First-principles data

## SrBi₂TiO₆ in R3, rhombohedral, pressure: 12 GPa
PBEsol results
hole mass (harmonic mean over directions): 2.564 m_e

## Mn₃Co₂Pt₃Ni₄ in P2/m, monoclinic, +2.25% [100]/[010] shear strain
LDA (VWN) results
density of states within about 0.4 eV of the Fermi level: 1.323 states/eV per atom
spin polarisation near the Fermi level: 11.69 %
largest spin moment on one atom: 3.036 μB

## Pd₄Ag₂ZnHg in P4/mmm, tetragonal
r²SCAN+SOC results
formation energy: -0.26 eV per atom

## Sb₂S₃ in R3̄c, rhombohedral
PBEsol results
remark: doubtful: it relaxed to a cell whose proportions differ from the given one's by over 8%
onset of strong absorption (10 per μm): 1.267 eV
reflectance at 589 nm: 50.85 %
refractive index at 589 nm: 4.661
extinction coefficient at 589 nm: 2.427
refractive index at 193 nm: 1.282
extinction coefficient at 193 nm: 1.789
experiment: Sb2S3 (amorphous): refractive index = 2.943 (at 800 nm, ellipsometry)

## Cs₂CaMn₂Te₄ in C2/m, monoclinic, (010) biaxial strain, ε = +0.8%
PBEsol+DMFT results
largest lasting moment of a d shell in the paramagnet: 4.795 μB
largest instantaneous moment of a d shell: 4.817 μB

## LiMgFeO3 in Imm2
PET-OMat-S (machine-learned potential) results
bulk modulus: 134 GPa

## C₆H₃I₂NSe₃ in P1̄, triclinic
LDA results
remark: doubtful: it includes the strain energy of another functional's geometry
formation energy: 0.28 eV per atom

## NaZrPO₅ in C2/c, monoclinic, (001) biaxial strain, ε = +1.2%
PBEsol results
remark: doubtful
hole mass (harmonic mean over directions): 0.862 m_e